Calculated properties

## low-density amorphous InGaZnO₄ (4.75 g/cm³), Ga atom (bonded to 4 O; 2.21 Å from the defect) at interstitial H (charge +1; as a hydroxyl; nearest metals Ga at 2.2 Å, Zn at 2.3 Å, Zn at 2.4 Å, In at 3.1 Å and Ga at 3.1 Å)
LAK on r²SCAN geometries results
remark: such values missed their lab check; a learned potential made the glass; includes a lasting rearrangement of the glass
quadrupole interaction constant C_Q of the ⁷¹Ga nucleus: 19.9 MHz

## amorphous In-Ga-Zn oxide (In:Ga:Zn = 2:2:1), Ga atom (bonded to 4 O; 3.06 Å from the defect) at interstitial H (charge -1; as H on metal; nearest metals Ga at 1.7 Å, Zn at 1.8 Å, Zn at 2.7 Å, Ga at 3.0 Å and Ga at 3.1 Å)
LAK on r²SCAN geometries results
remark: such values missed their lab check; a learned potential made the glass; usually not the lowest form at this charge; the sign means little, as η is near 1
quadrupole interaction constant C_Q of the ⁷¹Ga nucleus: -18.4 MHz

## amorphous In-Ga-Zn-O (In:Ga:Zn = 3:1:2), Ga atom (bonded to 5 O; to 4 O without the defect; 3.25 Å from the defect) at an O vacancy holding one H (charge -1; as H on metal; the missing O was bonded to 2 In and 2 Zn; nearest metals In at 1.3 Å, In at 1.7 Å, In at 2.8 Å, Zn at 3.8 Å and Ga at 3.8 Å)
LAK on r²SCAN geometries results
remark: such values missed their lab check; a learned potential made the glass; metals trap two of the electrons, and in HSE06 such forms are almost never as stable as charge +1
quadrupole interaction constant C_Q of the ⁷¹Ga nucleus: -15.7 MHz

## amorphous oxide of Ga and Zn in the atomic ratio 5:1, Ga atom (bonded to 5 O at 1.89 to 1.95 Å), melt-quench model no. 1, without defects
LAK on r²SCAN geometries results
remark: such values missed their lab check; a learned potential made the glass
quadrupole interaction constant C_Q of the ⁷¹Ga nucleus: 15.5 MHz